Calculated properties

Mg2Zn3Si2O10 (C2221)
functional: DFT (r2SCAN)
calculated density: 3.63 g cm⁻³
energy relative to the most stable decomposition products: 144 meV atom⁻¹
atomization energy per atom: 4.93 eV atom⁻¹

LiCs3Ge9 (P4)
functional: DFT (r2SCAN)
calculated density: 3.54 g cm⁻³
atomization energy per atom: 3.13 eV atom⁻¹

rocksalt InAs (Fm-3m)
functional: DFT (r2SCAN)
calculated density: 6.86 g cm⁻³
energy relative to the most stable decomposition products: 241 meV atom⁻¹
atomization energy per atom: 2.78 eV atom⁻¹
Fermi-level density of states: 0.58 per eV per atom
experimental value: InAs (phase not stated): density = 5.67 g/cm³ (single crystal, 4 K); InAs (zincblende, F-43m): cohesive energy = 600 kJ/mol, or 3.11 eV per atom (heat of atomization at 298 K, from thermochemical data)

beta-Si3N4 (P63/m)
functional: r2SCAN+rVV10
calculated density: 3.21 g cm⁻³
energy relative to the most stable decomposition products: -517 meV atom⁻¹
atomization energy per atom: 6.14 eV atom⁻¹
experimental value: density = 3.21 g/cm³ (ceramic, 298 K, hot-pressed with 1% MgO, buoyancy); Si3N4 (α, P31c): cohesive energy = 3993.2 kJ/mol, or 5.9124 eV per atom

beta-TeO3
functional: r2SCAN+rVV10
calculated density: 6.42 g cm⁻³
energy relative to the most stable decomposition products: -74 meV atom⁻¹
atomization energy per atom: 3.78 eV atom⁻¹
experimental value: density = 5.1 g/cm³

Li7CuTe2O10 (P-1)
functional: DFT (r2SCAN)
calculated density: 4.50 g cm⁻³
energy relative to the most stable decomposition products: 50 meV atom⁻¹
atomization energy per atom: 4.12 eV atom⁻¹

FeSb2 (Pnnm)
functional: DFT (r2SCAN)
calculated density: 7.84 g cm⁻³
energy relative to the most stable decomposition products: 74 meV atom⁻¹
atomization energy per atom: 3.18 eV atom⁻¹
Fermi-level density of states: 0.29 per eV per atom
experimental value: density = 8.16 g/cm³ (loellingite, 298 K)

BaB2F8 (P-4n2)
functional: DFT (r2SCAN)
calculated density: 2.63 g cm⁻³
energy relative to the most stable decomposition products: 58 meV atom⁻¹
atomization energy per atom: 5.39 eV atom⁻¹

Y3TaO7 (C2221)
functional: DFT (r2SCAN)
calculated density: 6.35 g cm⁻³
energy relative to the most stable decomposition products: -12 meV atom⁻¹
atomization energy per atom: 7.37 eV atom⁻¹

AlZnTi6 (Fm-3m)
functional: DFT (r2SCAN)
calculated density: 4.81 g cm⁻³
energy relative to the most stable decomposition products: 15 meV atom⁻¹
atomization energy per atom: 4.34 eV atom⁻¹
Fermi-level density of states: 0.82 per eV per atom

GaIn3N4 (I-42m)
functional: DFT (r2SCAN)
calculated density: 6.76 g cm⁻³
energy relative to the most stable decomposition products: 33 meV atom⁻¹
atomization energy per atom: 3.85 eV atom⁻¹

Ti6Ge2Si (P-62m)
functional: DFT (r2SCAN)
calculated density: 5.30 g cm⁻³
energy relative to the most stable decomposition products: -18 meV atom⁻¹
atomization energy per atom: 5.21 eV atom⁻¹
Fermi-level density of states: 0.47 per eV per atom

Co3La2Si5 (Ibam)
functional: DFT (r2SCAN)
calculated density: 6.12 g cm⁻³
energy relative to the most stable decomposition products: 40 meV atom⁻¹
atomization energy per atom: 5.16 eV atom⁻¹
Fermi-level density of states: 0.52 per eV per atom

TaW3 (Immm)
functional: DFT (r2SCAN)
calculated density: 18.62 g cm⁻³
energy relative to the most stable decomposition products: 5 meV atom⁻¹
atomization energy per atom: 8.06 eV atom⁻¹
Fermi-level density of states: 0.34 per eV per atom

face-centered cubic La
functional: DFT (r2SCAN)
calculated density: 6.25 g cm⁻³
energy relative to the most stable decomposition products: 12 meV atom⁻¹
atomization energy per atom: 3.92 eV atom⁻¹
Fermi-level density of states: 1.97 per eV per atom
experimental value: density = 6.15 g/cm³ (fcc, 293 K); La (P63/mmc): cohesive energy = 4.491 eV per atom (sublimation energy)

olivine-type Al2BeO4
functional: DFT (r2SCAN)
calculated density: 3.71 g cm⁻³
energy relative to the most stable decomposition products: -16 meV atom⁻¹
atomization energy per atom: 6.42 eV atom⁻¹
experimental value: density = 3.7 g/cm³ (chrysoberyl, from specific gravity)

Pt2Mg3Nd (P6/mmm)
functional: DFT (r2SCAN)
calculated density: 8.33 g cm⁻³
energy relative to the most stable decomposition products: 95 meV atom⁻¹
Fermi-level density of states: 0.39 per eV per atom

α-NaFeO2-type HfSrN2
functional: DFT (r2SCAN)
calculated density: 8.57 g cm⁻³
energy relative to the most stable decomposition products: 12 meV atom⁻¹
atomization energy per atom: 6.06 eV atom⁻¹

Al5Ni3Ta3Hf (Cm)
functional: DFT (r2SCAN)
calculated density: 9.81 g cm⁻³
energy relative to the most stable decomposition products: 33 meV atom⁻¹
atomization energy per atom: 5.70 eV atom⁻¹
Fermi-level density of states: 0.60 per eV per atom

alpha-Zn3P2 (P42/nmc)
functional: DFT (r2SCAN)
calculated density: 4.69 g cm⁻³
energy relative to the most stable decomposition products: -73 meV atom⁻¹
atomization energy per atom: 2.51 eV atom⁻¹
experimental value: density = 4.55 g/cm³ (288 to 298 K)

TaTe (Pnma), spin-paired calculation
functional: r2SCAN+rVV10
calculated density: 11.79 g cm⁻³
atomization energy per atom: 5.54 eV atom⁻¹
Fermi-level density of states: 0.30 per eV per atom

TiNi3PtAl (I4/mmm)
functional: DFT (r2SCAN)
calculated density: 9.98 g cm⁻³
energy relative to the most stable decomposition products: 26 meV atom⁻¹
atomization energy per atom: 5.31 eV atom⁻¹
Fermi-level density of states: 0.22 per eV per atom

Ta2Hf (I4/mmm)
functional: DFT (r2SCAN)
calculated density: 15.37 g cm⁻³
energy relative to the most stable decomposition products: 103 meV atom⁻¹
atomization energy per atom: 7.33 eV atom⁻¹
Fermi-level density of states: 1.22 per eV per atom

cubic pyrochlore Y2Ge2O7
functional: DFT (r2SCAN)
calculated density: 5.93 g cm⁻³
energy relative to the most stable decomposition products: -48 meV atom⁻¹
atomization energy per atom: 6.12 eV atom⁻¹

Rh2HfIn (Fm-3m)
functional: DFT (r2SCAN)
calculated density: 12.42 g cm⁻³
energy relative to the most stable decomposition products: 23 meV atom⁻¹
atomization energy per atom: 5.76 eV atom⁻¹
Fermi-level density of states: 0.67 per eV per atom

InZn2Mg2NS4 (P3m1)
functional: DFT (r2SCAN)
calculated density: 4.02 g cm⁻³
energy relative to the most stable decomposition products: 36 meV atom⁻¹
atomization energy per atom: 3.58 eV atom⁻¹
Fermi-level density of states: 0.04 per eV per atom

Nb2YK2CsO8 (P-3m1)
functional: DFT (r2SCAN)
calculated density: 3.95 g cm⁻³
energy relative to the most stable decomposition products: 7 meV atom⁻¹
atomization energy per atom: 5.86 eV atom⁻¹

GaTa2Zr2B6 (P-6m2)
functional: DFT (r2SCAN)
calculated density: 9.15 g cm⁻³
energy relative to the most stable decomposition products: 44 meV atom⁻¹
atomization energy per atom: 6.97 eV atom⁻¹
Fermi-level density of states: 0.25 per eV per atom

Al2GaZn2Ir5 (P4/mmm)
functional: DFT (PBEsol)
calculated density: 15.04 g cm⁻³
energy relative to the most stable decomposition products: 26 meV atom⁻¹
Fermi-level density of states: 0.23 per eV per atom

Y6CaTe8 (Fm-3m)
functional: r2SCAN+rVV10
calculated density: 5.74 g cm⁻³
energy relative to the most stable decomposition products: 24 meV atom⁻¹
atomization energy per atom: 4.88 eV atom⁻¹
Fermi-level density of states: 0.32 per eV per atom

V5Ta9Ti4Ge6C12 (P3m1)
functional: DFT (r2SCAN)
calculated density: 9.93 g cm⁻³
energy relative to the most stable decomposition products: 23 meV atom⁻¹
atomization energy per atom: 7.01 eV atom⁻¹
Fermi-level density of states: 0.46 per eV per atom

NiY2KC5 (Pmn21)
functional: DFT (r2SCAN)
calculated density: 3.83 g cm⁻³
energy relative to the most stable decomposition products: 145 meV atom⁻¹
atomization energy per atom: 5.95 eV atom⁻¹
Fermi-level density of states: 0.28 per eV per atom